Within MACE-MPA-0 (machine-learned potential), a neutral oxygen-site vacancy (VO) (site 3 of 6) in K<sub>2</sub>Cu<sub>3</sub>Se<sub>4</sub>O<sub>12</sub> in No. 2 (42-atom cell, μ<sub>i</sub> = μ<sub>i</sub>(pure element)) is found to have a defect formation enthalpy ΔH<sub>f</sub> of 1.7 eV.
Within r²SCAN, a neutral Pt vacancy in LaPtGe2 in P21/m (32-atom cell, from the pure elements) is found to have a defect formation enthalpy ΔH<sub>f</sub> of 2.6 eV.
A neutral mercury-site vacancy (VHg) (site 4 of 5) in CdHg<sub>5</sub>STe<sub>5</sub> in No. 8 (36-atom cell, μ<sub>i</sub> = μ<sub>i</sub>(pure element)) was studied in r²SCAN, where its defect formation enthalpy ΔH<sub>f</sub> equals 1.6 eV.
A neutral scandium-on-cobalt antisite (ScCo) in Sc<sub>4</sub>RuCo intermetallic in No. 97 (24-atom cell, μ<sub>i</sub> = μ<sub>i</sub>(pure element)) was studied in HSE06 (remark: doubtful: it includes the strain energy of another functional's geometry), where its defect formation enthalpy ΔH<sub>f</sub> equals 1.5 eV.
A neutral Cs vacancy in Cs2UO2Cl4 in C2/m (36-atom cell, from the pure elements) was studied in HSE06 (remark: doubtful: it includes the strain energy of another functional's geometry), where its defect formation enthalpy ΔH<sub>f</sub> equals 6.2 eV.
A neutral scandium-site vacancy (VSc) in ScSbO<sub>4</sub> in No. 109 (24-atom cell, μ<sub>i</sub> = μ<sub>i</sub>(pure element)) was studied in PBEsol, where its defect formation enthalpy ΔH<sub>f</sub> equals 14.5 eV.
Within r²SCAN, a neutral palladium-on-platinum antisite (PdPt) in MgPtPdAg intermetallic in No. 47 (32-atom cell, μ<sub>i</sub> = μ<sub>i</sub>(pure element)) is found to have a defect formation enthalpy ΔH<sub>f</sub> of 0.1 eV.
Within LDA, a neutral N interstitial in TaPt4 in C2/m (30-atom cell, Pt-rich) (remark: doubtful: it includes the strain energy of another functional's geometry) is found to have a defect formation enthalpy ΔH<sub>f</sub> of 0.0 eV.
A neutral Bi vacancy in Y3As2Bi in P-3m1 (24-atom cell, from the pure elements) was studied in OFR2 (remark: doubtful: it includes the strain energy of another functional's geometry), where its defect formation enthalpy ΔH<sub>f</sub> equals 2.6 eV.
A neutral oxygen-site vacancy (v<sub>O</sub>) (site 3 of 3) in ScVP<sub>2</sub>O<sub>8</sub> in No. 12 (36-atom cell, μ<sub>i</sub> = μ<sub>i</sub>(pure element)) was studied in PBEsol, where its defect formation enthalpy ΔH<sub>f</sub> equals 5.1 eV.
A neutral Cu vacancy in YCuSi in P63/mmc (24-atom cell, from the pure elements) was studied in HSE06 (remark: doubtful: it includes the strain energy of another functional's geometry), where its defect formation enthalpy ΔH<sub>f</sub> equals 1.3 eV.
A neutral carbon-on-nitrogen antisite (CN) (site 2 of 4) in Hf<sub>3</sub>Zr<sub>2</sub>CN<sub>4</sub> in No. 160 (30-atom cell, μ<sub>i</sub> = μ<sub>i</sub>(pure element)) was studied in PBEsol, where its defect formation enthalpy ΔH<sub>f</sub> equals 1.7 eV.
Within r²SCAN, a neutral carbon interstitial (C<sub>i</sub>) in scandium selenide (Sc<sub>3</sub>Se) in No. 1 (Sc-rich limit, 32-atom supercell) is found to have a defect formation enthalpy ΔH<sub>f</sub> of -0.6 eV.
A neutral cadmium-site vacancy (VCd) in Ca<sub>2</sub>CdSbBi in No. 36 (30-atom cell, μ<sub>i</sub> = μ<sub>i</sub>(pure element)) was studied in r²SCAN+D3(BJ)-ATM (remark: doubtful: it includes the strain energy of another functional's geometry), where its defect formation enthalpy ΔH<sub>f</sub> equals 1.6 eV.
A neutral Ni-on-Al antisite (site 1 of 5) in NiAg4Al5 in Pm (40-atom cell, from the pure elements) was studied in HSE06 (remark: doubtful: it includes the strain energy of another functional's geometry), where its defect formation enthalpy ΔH<sub>f</sub> equals -0.5 eV.
Within HSE06, a neutral strontium-site vacancy (VSr) in strontium ruthenium cobalt arsenide (SrRuCoAs<sub>2</sub>) in No. 119 (25-atom cell, μ<sub>i</sub> = μ<sub>i</sub>(pure element)) (remark: doubtful: it includes the strain energy of another functional's geometry) is found to have a defect formation enthalpy ΔH<sub>f</sub> of 2.5 eV.
Within HSE06, a neutral lanthanum-on-magnesium antisite (LaMg) (site 2 of 2) in Mg<sub>2</sub>La intermetallic in No. 194 (La-rich limit, 36-atom supercell) (remark: doubtful: it includes the strain energy of another functional's geometry) is found to have a defect formation enthalpy ΔH<sub>f</sub> of 0.4 eV.
Within HSE06, a neutral titanium interstitial (Ti<sub>i</sub>) in potassium sodium titanium fluoride (KNaTiF<sub>6</sub>) in No. 149 (27-atom cell, μ<sub>i</sub> = μ<sub>i</sub>(pure element)) (remark: doubtful: it includes the strain energy of another functional's geometry) is found to have a defect formation enthalpy ΔH<sub>f</sub> of -1.7 eV.
A neutral Sn-on-Ge antisite (site 1 of 2) in Sn3Ge2Si3 in Pmm2 (32-atom cell, from the pure elements) was studied in MS1 (remark: doubtful: it includes the strain energy of another functional's geometry), where its defect formation enthalpy ΔH<sub>f</sub> equals 0.1 eV.
A neutral germanium-site vacancy (VGe) (next to 3 Ge, 3 Mo, 2 Si and 2 W) in WMoSiGe<sub>3</sub> in No. 8 (36-atom cell, μ<sub>i</sub> = μ<sub>i</sub>(pure element)) was studied in r²SCAN+SOC (remark: doubtful: it includes the strain energy of another functional's geometry), where its defect formation enthalpy ΔH<sub>f</sub> equals 1.5 eV.
Within r²SCAN, a neutral copper-site vacancy (VCu) in ZrNiCuZn intermetallic in No. 216 (32-atom cell, μ<sub>i</sub> = μ<sub>i</sub>(pure element)) is found to have a defect formation enthalpy ΔH<sub>f</sub> of 0.2 eV.
A neutral aluminum interstitial (Al<sub>i</sub>) in Sr<sub>2</sub>Ga<sub>3</sub>Al intermetallic in No. 187 (24-atom cell, μ<sub>i</sub> = μ<sub>i</sub>(pure element)) was studied in HSE06 (remark: doubtful: it includes the strain energy of another functional's geometry), where its defect formation enthalpy ΔH<sub>f</sub> equals 1.2 eV.
A neutral zinc-site vacancy (VZn) (site 2 of 4) in Zn<sub>4</sub>SSe<sub>3</sub> in No. 8 (32-atom cell, μ<sub>i</sub> = μ<sub>i</sub>(pure element)) was studied in PET-OMAD-S (machine-learned potential), where its defect formation enthalpy ΔH<sub>f</sub> equals 3.3 eV.
A neutral tin-site vacancy (VSn) in YRh<sub>2</sub>Sn intermetallic in No. 194 (32-atom cell, μ<sub>i</sub> = μ<sub>i</sub>(pure element)) was studied in PBEsol, where its defect formation enthalpy ΔH<sub>f</sub> equals 3.9 eV.